- parallel bilayer of CdI2-type ZnBr2 on HfSe2 sliding from AbC AbC to AbC BcA stacking, site letters run upward, cations lowercase and anions uppercase, layers constrained to equal in-plane lattice constants: r2SCAN+rVV10 (remark: not checked against measurements; rough, as the fitted sliding curve is poor) sliding barrier (out of AbC AbC stacking) 16.54 meV per unit cell, sliding barrier per area (out of AbC AbC stacking) 1.367 meV/Å², sliding barrier (out of AbC BcA stacking) 8.31 meV per unit cell
- bilayer of α-In2Se3-type In2S3 (fourfold side up) on α-In2Se3-type In2S3 (fourfold side down) sliding from AbBcA BaCcB to AbBcA CbAaC stacking, 1 GPa out-of-plane compression, bottom-to-top site notation, anions capitalized: r2SCAN+rVV10 (remark: not checked against measurements; a layer's own planes slip at some shifts, so it may keep its form only by symmetry; a change to the β form may be easier than sliding) sliding barrier 32.50 meV per unit cell, sliding barrier per area 2.509 meV/Å²